Calculated properties

1. monoclinic CuCo7 [C2/m]: GGA-PBEsol net magnetization 1.42 μ_B/atom
2. orthorhombic NbTa2PS10 [Pmm2]: GGA-PBEsol (remark: doubtful: the cell's symmetry or starting geometry may have kept it from a lower structure) unit-cell edge length a 4.525 Å, unit-cell edge length b 8.611 Å, c 7.712 Å, calculated density 4.457 g/cc, mean nearest-neighbor separation 2.283 Å, minimum first-shell distance around Ta 2.236 Å
3. In3GaSe3S, sheet, -1.5% biaxial strain in its plane: DFT-LDA CBM effective mass 0.20 m₀
4. tetragonal ordered AlAs0.25Sb0.75 [I-42m], under biaxial strain of -1.2% in the (001) plane: GGA-PBEsol atomic volume 27.3 Å^3/atom